DFT results

Formula	Space group	Theory	Minimum Fe–I interatomic distance [Å]	Minimum Li–I interatomic distance [Å]
FeLi2I4	P-42m	r²SCAN+U+rVV10	2.67	2.74